Calculated properties

Crystal & Space group & Case & Functional & Remark & Result \\
\hline
W2N (ditungsten nitride) & No. 141 & unsupported (101) film with a thickness of 1.13 nm, made, slab of 18 atomic layers with two tungsten-terminated surfaces, each cleaved 0.94 Å above the subsurface N/W layer & r²SCAN & magnetic here, unlike the bulk, perhaps spuriously & relaxed interlayer spacing (layers 1 and 2 from the top) 0.690 Å; relaxed interlayer spacing (layers 2 and 3 from the top, negative as they have swapped) -0.112 Å; relaxed interlayer spacing (layers 3 and 4 from the top) 1.092 Å \\
Nb3Al (triniobium aluminide) & No. 223 & unsupported (111) film with a thickness of 0.64 nm, made, 9 atomic layers, symmetric Al termination & r²SCAN & - & relaxed interlayer spacing (layers 1 and 2 from the top) 0.603 Å; relaxed interlayer spacing (layers 2 and 3 from the top) 0.798 Å; relaxed interlayer spacing (layers 3 and 4 from the top) 0.564 Å \\